Computed values

Pb3NiNb3SbO13 [Cc] by DFT (r2SCAN) → largest atomic moment 1.64 μB, magnetisation 0.00 T, lead of parallel spins over the best other order -2.2 meV per magnetic atom
CaHf6TiCo6PtSb7As [R3m] by DFT (r2SCAN) → volume 19.2 Å³ per atom
ZrSn3O8 [Pmn2_1] by hybrid DFT (HSE06) → theoretical least direct gap 3.15 eV
LiSc2VB4N2 [R-3m] by a learned potential, on a structure that the potential relaxed and DFT didn't → volume by a learned potential, on a structure that it relaxed and DFT didn't 9.78 Å³ per atom, formation energy by a learned potential, on a structure that it relaxed and DFT didn't -0.788 eV per atom, energy above rivals by a learned potential, on a structure that it relaxed and DFT didn't 388 meV per atom